compound, symmetry, system, theory, remark, result
TiO2 (rutile), -, "(111) film coherently strained to IrO2, space group C2/m", r²SCAN+rVV10, not checked against measurements; its symmetry isn't settled, average Ti–ligand bond length 1.944 Å; shortest nearest-neighbour bond length at Ti sites 1.846 Å; effective CN of Ti atoms 5.8; maximum deviation of titanium from its ideal crystallographic position 0.16 Å; maximum deviation of oxygen from its ideal crystallographic position 0.02 Å
gas-phase reaction [Ag(OEt)]2 → 2 Ag(OEt), -, -, ωB97M-V//PBE0-D3(BJ), not checked against measurements, "298 K dissociation enthalpy 183.1 kJ/mol; free energy change ΔG for the reaction at 298 K, 1 bar 127 kJ/mol; free energy change ΔG for the reaction at 500 K, 1 bar 87 kJ/mol; free energy change ΔG for the reaction at 700 K, 1 bar 46 kJ/mol"
gas-phase dissociation Ni(CO)2(CNMe) → Ni(CO)(CNMe) + CO, -, CNMe: methyl isocyanide, B2GP-PLYP-D3(BJ)//ωB97X-D3(BJ), not checked against measurements, bond dissociation energy D_0 1.74 eV
low-density a-InGaZnO4 model with ρ = 4.75 g·cm⁻³, -, "O atom (neighbours Ga at 1.81 Å (which has 4 O), Ga at 1.86 Å (4 O), In at 2.08 Å (5 O)), non-defective cell, melt-quench realization 4, spectrum broadened by 1 eV, photon energies calibrated using the experimental ZnO peak", LAK with a full core hole on r²SCAN geometries, such values missed their lab check; a learned potential made the glass, "oxygen K-edge XAS onset (0.25 Mb cross-section threshold) 532.59 eV; centre of gravity of the oxygen K-edge X-ray absorption spectrum over 528–548 eV 538.65 eV; O K-edge XAS peak position (1st of 3 peaks) 535.2 eV; O K-edge absorption peak energy (2nd of 3 peaks) 538.9 eV; E_peak (O K-edge absorption, peak 3 of 3) 544.5 eV"
clean Ru(0001), -, "N atom (bonded to 2 C and Sn, and to Ru of the surface; one of 2 alike) of intact adsorbed Sn(NMe2)4, areal coverage of 0.99 per square nanometer", PBEsol ΔSCF on r²SCAN+rVV10 geometries, "its lab check passed, but had no case like this; partly dissociated, with a bond stretched by over 18%; at best metastable, as a reacted form is lower", Fermi-referenced N 1s XPS binding energy calibrated to a single measured peak 397.81 eV
gas-phase dissociative electron attachment e⁻ + Ni(EtCp)H → Ni(EtCp) + H⁻, -, -, B2GP-PLYP-D3(BJ)//ωB97X-D3(BJ), not checked against measurements, thermodynamic threshold (T = 0 K) 1.74 eV
cubic BAs, F-43m, "Zr on B's site, charge +1, Zr relaxed off the site, no free-carrier scattering, 1e20 defects/cm³", r²SCAN + T-matrix and Boltzmann transport, this method missed its lab check on dopants that give free carriers, lattice thermal conductivity at 300 K with a boundary scattering length of 20 nm 15.1 W/mK; lattice thermal conductivity at 300 K with a boundary scattering length of 100 nm 31.5 W/mK; lattice thermal conductivity at 300 K with a boundary scattering length of 1000 nm 50.9 W/mK
non-crystalline In–Ga–Zn oxide with [In]:[Ga]:[Zn] = 2:1:1, -, "O atom (bonded to 3 In and 1 Ga; 2.76 Å from the defect) at interstitial H (charge +1; as a hydroxyl; nearest metals Zn at 2.3 Å, In at 2.6 Å, In at 2.7 Å, In at 2.9 Å and In at 2.9 Å)", r2SCAN meta-GGA, such values missed their lab check; a learned potential made the glass, ¹⁷O quadrupolar coupling constant C_Q -2.35 MHz; asymmetry parameter of the nuclear quadrupole interaction 0.82
"RuO4 bound to hydroxylated monoclinic HfO2(-111), areal OH densities: terminal 2.3/nm², bridging 2.3/nm²", -, associative (non-dissociative) adsorption at 0.76 nm⁻², r²SCAN+rVV10, -, closest bonding distance of adsorbate Ru to surface O 2.14 Å; closest bonding distance of adsorbate O to surface Hf 2.14 Å; largest change in Ru-O bond length on adsorption 0.123 Å
Ru substituted at the W position in non-crystalline Ni55W45, -, site-averaged, PBEsol on r²SCAN geometries, the same calculation in r2SCAN missed its lab check; a learned potential made the glass; only 1 site gave a value; sites were chosen for an easy hop of the host's atom, "ΔQ relative to W self-diffusion (ΔEm − Eb, vacancy mechanism, Eb > 0 for attraction) -0.14 eV"
V_O at the 180° (100) domain wall in orthorhombic Pca2_1 ZrO2, -, "with the tetragonal pattern reversed and the polar layers in register, charge 0, defect at (0.25, 0.75, 0.25) of the non-polar parent's cell, 3-fold O site, one defect per 51 Å² of wall, wall moving with oxygen crossing the cation plane", r²SCAN+rVV10, not checked against measurements; the wall slides freely from some places, highest overall energy barrier for domain-wall motion past the defect in the easier direction 0.405 eV; overall migration barrier of the domain wall past the defect in the harder direction 0.439 eV
gaseous benzenethiol (PhSH), -, "C atom (bonded to H and 2 C; C-C 1.39 Å; the lower in binding energy of 2 such), isolated molecule", r²SCAN on r²SCAN+rVV10 geometries, -, "ground-state Bader charge of C 0.05 e; C Bader charge (core-hole state, incl. hole charge) -1.25 e"
an extra In atom in porous organosilicate glass (SiCOH) with two methyl groups to three Si, -, "charge +2, mean over cells' lowest sites", r2SCAN meta-GGA, the glass is a bond-switching model, q_Bader(In) 1.46 e; total magnetization 1 μB
self-trapped holes (a peroxide at charge +2) in amorphous In-Ga-Zn oxide (In:Ga:Zn = 5:1:6), -, "on atoms within a few Å of an O site at the top of the valence band, originally bonded to Zn at 1.96 Å, Zn at 1.98 Å, Zn at 2.00 Å, In at 2.15 Å", HSE06 hybrid DFT, "a learned potential made the glass; not checked against measurements, and a related check on crystals missed; a single hole may be bound too weakly; one site in one model; includes a lasting rearrangement of the glass; a lower form of another sort isn't counted", (+2/+1) thermodynamic transition level below the conduction band edge 0.81 eV; (+1/0) thermodynamic transition level below the conduction band edge 2.03 eV; (+2/+1) thermodynamic transition level above the valence band edge 1.41 eV; (+1/0) thermodynamic transition level above the valence band edge 0.19 eV
"substitutional nitrogen (N_O) near the interface in an amorphous Al2O3-on-InGaZnO4 stack, both layers amorphous", -, "a-InGaZnO4 side of interface 1, d = 2.5 Å", HISS, one site in one model; a nearby site is lower; a lower state of another sort isn't counted; includes a wider rearrangement of the stack; the same calculation in HSE06 missed its lab check, "E(+2/+1) − EV, with EV of amorphous InGaZnO4 2.55 eV"
3R-MoS2, R3m, Sn on Mo's site, DD-RSH-CAM, -, zero-phonon line (ZPL) for hole capture at q = -2 0.80 eV; reorganisation energy λ for hole capture by a centre of charge -2 0.05 eV; PL peak position for radiative hole capture by the -2 charge state 0.75 eV; PL band width W(300 K) for hole capture by the -2 state 0.12 eV
the reaction IrF* → Ir* + F* on Ir(111), -, -, rev-vdW-DF2, -, "transition-state Ir–F bond length for the bond being broken 2.14 Å; modulus of the imaginary harmonic frequency of the transition structure on a rigid slab 100 cm^-1; q_ads(TS), net Bader charge -0.36 e; change in forward activation energy on including zero-point energy -0.02 eV"
methylated amorphous SiO2 with 2.8 Si-CH3/nm² and 1.4 OH/nm² (model of SiOCH), -, "reaction OH* + Hacac → acac* + H2O (Hacac = acetylacetone (enol)), 1.45 nm² supercell, gas pressure 10 Pa", transition-state theory on ωB97M-V//r²SCAN+rVV10, r2SCAN+rVV10 missed its lab check on sticking probabilities; a higher saddle may lie on the way; a lower path may exist; one patch of a glass that a learned potential made; the slab may have a lower form, "log10 of net reaction events per site per second at 150 °C, disregarding competing reactions -7.2; log10 of net reaction events per site per second at 250 °C, disregarding competing reactions -6.1; log10 of net reaction events per site per second at 350 °C, disregarding competing reactions -5.3; log10 of net reaction events per site per second at 450 °C, disregarding competing reactions -4.7"
gaseous ZnC11H27N3O in the saturated vapor over solid Zn2(C10H24N3O)2(Me)2 (C10H24N3O has SMILES CN(C)CC([O-])(CN(C)C)CN(C)C), -, "molecular crystal, sp. gr. P21/c, Z(primitive) = 2", r²SCAN+rVV10//rev-vdW-DF2, the same calculation in rev-vdW-DF2 missed its lab check on differences between like compounds; melting and decomposition are ignored, mol. frac. at temp. where VP is 1 Torr 0.24
Pt diffusion along the Σ9 (221)[1-10] STGB in fcc Cu, -, -, DFT (PBEsol), the same calculation in r2SCAN missed its lab check, "activation energy Q for diffusion parallel to [1-10], incl. any defect formation 1.17 eV; activation energy Q for diffusion parallel to [11-4], incl. any defect formation 1.17 eV"
"Si(100)-2×1 surface saturated with H–Si–Si–NH2 dimers, all oriented the same way within a row", -, "Cl atom (bonded to Si; Cl-Si 2.18 Å) of intact adsorbed SiH2Cl2, areal coverage of 0.85 per square nanometer", HSE06 ΔSCF on r²SCAN+rVV10 geometries, "its lab check passed, but had no case like this; at best metastable, as a reacted form is lower", "Cl 2p3/2 binding energy (referenced to the vacuum level of the adsorbate-free surface, calibrated to one measured line) 202.71 eV"
gaseous SiH3(OMe)⁺, -, "doublet, cation of: methoxysilane", ωB97X-D3(BJ), -, vibrational zero-point energy 1.739 eV
"Cu2O(100) with a bridging OH density of 5.6 nm⁻², as a model of the native oxide on Cu", -, "reaction Ru(tmm)(CO)3 → Ru(tmm)(CO)2* + CO (Ru(tmm)(CO)3 = tricarbonyl(trimethylenemethane)ruthenium) at a full inhibitor layer of butylphosphonic acid (bound by BuPO3H2 + OH* → PC4H10O3* + H2O; 5.6 per nm²), less one molecule per cell,, surface cell area 1.43 nm²", optB88-vdW//r²SCAN+rVV10, "not checked against measurements; a structure isn't fully relaxed; a surface atom is drawn up, over an unknown barrier; from a constrained structure, not a true saddle; the reference layer relaxed to a lower form", "ΔE‡ relative to the separated reactants 3.21 eV; activation barrier from the adsorbed state 4.04 eV; transition-state destabilization by the inhibitor (positive if raised), inhibited minus uninhibited surface at their respective best sites 2.55 eV"
gaseous Cu(NH2)(acac), -, name: (acetylacetonato)(amido)copper, PBE0-D3(BJ)//ωB97X-D3(BJ), not checked against measurements; the double hybrid and the other functionals disagree, E(neutral) − E(anion) with both at the neutral equilibrium geometry 0.66 eV; adiabatic electron affinity 1.34 eV; anion vertical detachment energy 2.30 eV